Computed values

At the HSE06 level, Al2GeTe (I-42d) shows a formation energy of -0.28 eV/atom.
At the LDA level, AlNaSe$_{2}$ (I$\bar{4}$2d, no. 122) shows a formation energy of -1.03 eV/atom.
At the PBEsol level, SrBaPBr (R3m, no. 160) shows a formation energy of -1.64 eV/atom.
According to PBEsol, Cd$_{3}$MgBa$_{4}$ (Im$\bar{3}$m, no. 229) has a formation energy of -0.24 eV/atom.
At the r2SCAN+SOC level, SnY$_{4}$Te$_{4}$ (C2/m, no. 12) (remark: doubtful: it includes the strain energy of another functional's geometry) shows a formation energy of -1.53 eV/atom.
According to SevenNet-l3i5 (machine-learned potential), PbNiTh (F$\bar{4}$3m, no. 216) has a formation energy of -0.47 eV/atom.
At the LDA level, SnAgMg (F$\bar{4}$3m, no. 216) (remark: doubtful: it includes the strain energy of another functional's geometry) shows a formation energy of -0.17 eV/atom.
According to rev-vdW-DF2, a 2D form of WNbS$_{4}$ (Cm, no. 8) (1 layer thick) has a formation energy of -1.01 eV/atom.